Simulation summary

compound	space group	system	functional	remark	result
In5N3P2	R3m	-	DFT (r2SCAN)	-	lattice constant a 3.767 Å; lattice constant c 47.02 Å; density 5.845 g/cm³; mean distance to the nearest neighbour 2.261 Å; shortest distance between two atoms 2.155 Å
Zr4Ta2Si3C2	C2	-	hybrid DFT (HSE06)	-	volume 16.9 Å³ per atom
Sr4GeSeI2	P2/m	neutral vacant Se site (VSe), 32-atom cell, from the pure elements	hybrid DFT (HSE06)	doubtful: it includes the strain energy of another functional's geometry	formation energy 4.72 eV
CaSc2SiN4	Cmcm	neutral N vacancy (next to 4 Sc), 48-atom cell, from the pure elements	optB86b-vdW	doubtful: it includes the strain energy of another functional's geometry	formation energy 4.19 eV